Q: What does DFT (r2SCAN) give for PbYTaO$_6$ (P2/c)?
A: The volume is 12.8 Å3/atom.

Task: estimate the DFT (r2SCAN) result for Ta$_3$Mn$_3$N (I4$_1$md).
Answer: volume 13.7 Å3/atom

Q: What does DFT (r2SCAN) give for Sc$_3$MgO (P6$_3$/mmc)?
A: The volume is 18.2 Å3/atom.

Task: estimate the vdW-DF-cx result for Sc$_2$Mg$_2$N (R$\bar{3}$m).
Answer: volume 18.5 Å3/atom

Q: What does DFT (r2SCAN) give for Ca$_4$Bi$_2$O$_9$ (R32)?
A: The volume is 15.0 Å3/atom.

Q: What does DFT (r2SCAN) give for Ti2MoB2 (P4/mbm)?
A: The volume is 11.4 Å3/atom.

Task: estimate the DFT (r2SCAN) result for Tl$_2$Cu$_2$ZrTiTe$_6$ (C2/m).
Answer: volume 28.0 Å3/atom

Q: What does DFT (r2SCAN) give for Laves phase Ti$_2$Ni$_3$Si?
A: The volume is 12.4 Å3/atom.

Task: estimate the DFT (PBEsol) result for ZrMoAl6 (P4/mmm).
Answer: volume 15.9 Å3/atom

Q: What does DFT (r2SCAN) give for NaYC$_3$ (Pmmn)?
A: The volume is 16.4 Å3/atom.

Q: What does DFT (r2SCAN) give for Ca$_2$MgP$_2$ (Cmc2$_1$)?
A: The volume is 23.6 Å3/atom.

Task: estimate the r2SCAN+rVV10 result for Sc$_4$CuBi$_2$ (P$\bar{4}$m2).
Answer: volume 22.4 Å3/atom

Q: What does DFT (r2SCAN) give for Pr$_3$Ir$_7$Ga$_2$ (R$\bar{3}$m)?
A: The volume is 18.1 Å3/atom.

Task: estimate the DFT (r2SCAN) result for CdZn$_4$Si$_2$O$_8$(O$_2$) (C222$_1$).
Answer: volume 12.9 Å3/atom

Q: What does DFT (r2SCAN) give for MnSc$_3$N$_4$ (Pm$\bar{3}$m)?
A: The volume is 10.9 Å3/atom.

Task: estimate the DFT (r2SCAN) result for V$_5$AlC$_2$ (Immm).
Answer: volume 11.4 Å3/atom